wurtzite ZnTe (P63mc), electrons / HSE06 + SOC / absolute Seebeck coefficient S(T = 600 K) at doping level N = 1e+18 cm⁻³: -372 μV K⁻¹ / absolute Seebeck coefficient S(T = 600 K) at doping level N = 1e+19 cm⁻³: -211 μV K⁻¹ / absolute Seebeck coefficient S(T = 600 K) at doping level N = 1e+20 cm⁻³: -138 μV K⁻¹
SrCo3(P2O7)2 (P21/c) / r2SCAN+U / calculated energy band gap: 3.62 eV
AlAgSiSe4 (I-4, #82) / r2SCAN+rVV10 and r2SCAN / C11: 58.8 GPa / C12: 20.4 GPa / C13: 36.6 GPa / C33: 53.7 GPa / C44: 24.8 GPa / C66: 18.5 GPa
AlNi2Ti2Sb (I-42d, #122) / HSE06 + SOC / Seebeck coefficient Sa of the undoped material at 600 K: -367 μV K⁻¹ / Seebeck coefficient Sa of the undoped material at 900 K: -293 μV K⁻¹ / intrinsic c-axis thermopower at 600 K: -400 μV K⁻¹ / intrinsic c-axis thermopower at 900 K: -314 μV K⁻¹
MgCu2SiS4 (I-42m, #121) / DFT-r2SCAN (remark: signs depend on the cell's orientation) / EO coefficient r41: 0.58 pm/V / EO coefficient r63: 0.05 pm/V
SrAu2(SO4)4 (C2/c) / DFT-r2SCAN / optical dielectric constant: 2.95 / ε_ion: 2.64 / RI: 1.72 / linear birefringence: 0.408 / below-gap reflectance: 0.070 / electronic contribution to the polarizability: 34.7 Å³ per formula unit
In2TeSe2 (I41md) / r2SCAN and r2SCAN+rVV10 / ordinary refractive index: 2.467 / n (E ∥ c): 2.387
Sr4Hf3ZrO12 (P-1), electrons / r2SCAN + SOC / maximum power factor divided by relaxation time at 300 K: 9.3 ×10¹⁰ W/(m K² s) / maximum power factor divided by relaxation time at 600 K: 32 ×10¹⁰ W/(m K² s) / maximum power factor divided by relaxation time at 900 K: 59 ×10¹⁰ W/(m K² s)
magnesium titanium trioxide (I4/mcm, #140) / DFT-r2SCAN (remark: has imaginary modes) / most negative vibrational frequency of the lattice: -268 cm⁻¹ / maximum phonon frequency: 975 cm⁻¹ / maximum ωLO(Γ): 975 cm⁻¹
InBa2O3Cl (P4/nmm, #129) / DFT-r2SCAN / maximum phonon frequency: 629 cm⁻¹ / maximum ωLO(Γ): 615 cm⁻¹ / average phonon frequency ⟨ω⟩: 215 cm⁻¹ / Debye temperature ΘD based on the mean phonon frequency ⟨ω⟩: 412 K / largest phonon band gap: 0 cm⁻¹ / zero-point vibrational energy: 39.9 meV per atom
Au2BaSiTe4 (I222, #23) / r2SCAN+rVV10 / volume per atom: 32.4 A^3/atom
Rb3BS3 (P21/c) / r2SCAN+rVV10 (remark: without LO-TO splitting) / highest-frequency Γ mode without LO–TO splitting: 818 cm⁻¹